Computed values

formula; symmetry; case; method; dopant's acceptor transition level relative to the VBM [eV]; depth of the deepest CTL from the closest band edge [eV]
rhombohedral Cs3Sb2Cl9; R3m; S replacing Cl (S_Cl); r2SCAN+rVV10, against HSE06's band edges; 1.56; 1.56
ThSnCl6; P-6; S on Cl's site; r2SCAN+rVV10, against HSE06's band edges; 0.96; 0.96